Calculated properties

(1 1 1)-oriented Hf2SiN4 surface (space group Fd-3m) by DFT-r2SCAN (remark: perhaps lowered by a distortion) => surface energy 1.6 J/m2
V6Si5 (space group Ibam) by DFT-r2SCAN => net magnetic moment 0.1 μB/atom
(10-10)-oriented Mo2SiAs surface (space group P-6m2) by DFT-r2SCAN => surface energy 2.2 J/m2
GdFeNi (space group Imma) by DFT-r2SCAN => formation energy -0.1 eV/atom
Nd2Mn2O7 (space group Cmc21) by r²SCAN+U => highest vibration at Γ, without the longitudinal shift 763 cm⁻¹, share of the strongest infrared line in the strength of all 14 %, strength of the strongest infrared line 2248 km/mol per formula unit, strength per volume of all the infrared lines 125.29 km/mol per Å³, frequency of the strongest infrared line 276 cm⁻¹
B2CN (space group Amm2) by DFT-r2SCAN => root-mean-square Fermi velocity 5.95 10⁵ m/s, plasma frequency along a 7.48 eV, plasma frequency along b 1.34 eV, plasma frequency along c 3.88 eV
(1 1 2)-oriented Gd2Fe3Ni7 surface (space group C2/m) by DFT-r2SCAN => work function 3.9 eV
Lu3Ge2Si2 (space group Immm) by DFT-r2SCAN => formation energy -0.7 eV/atom
CsIr5S8 (space group C2/m), temperature: 600, bands: hse06, carriers: holes, doping: 19 by phonons at Γ and the response to a field (r²SCAN) => static permittivity, as AMSET was given it 17.3, polar phonon's effective energy 11 meV
(0 0 1)-oriented Nb5AlSb2 surface (space group I4/mcm) by r²SCAN+rVV10 => surface energy 2.1 J/m2
BaZn2N2 (space group I41/amd) by DFT-r2SCAN => theoretical least direct gap 1.18 eV
(01-12)-oriented Sc8C3S5 surface (space group R-3m) by DFT-r2SCAN => surface energy 0.9 J/m2
Hf2TaPt6 (space group Cmcm) by Meep, on r²SCAN => wire-grid transmittance at 365 nm 58 %
Sc3ZrTc8 (space group P3m1) by anisotropic Eliashberg theory in r²SCAN => superconducting temperature by anisotropic Eliashberg theory in r2SCAN 24.1 K
In2TeO6 (space group P312) by DFT-HSE06 => theoretical band gap 2.7 eV
Sr3CaB8O16 (space group P-1) by DFT-r2SCAN => static dielectric constant 7